Simulation summary

HSE06 run on tetragonal zirconium orthosilicate (ZrSiO4) (space group I41/amd), substitutional Ca impurity at the Zr site (remark: the host's gap may be too narrow) finished: trap level E_t − E_v (0/-2) = 0.97 eV, trap depth E_c − E_t (0/-2) = 5.49 eV
r2SCAN run on MgO (space group Fm-3m), vanadium (V, which isn't a vacancy) on Mg's site, in its lowest form at each charge (remark: not checked against measurements) finished: trap level E_t − E_v (+1/0) = 2.99 eV, pressure derivative of the (+1/0) level position above the valence-band maximum = 8 meV/GPa, d[E_C − ε(+1/0)]/dP = 53 meV/GPa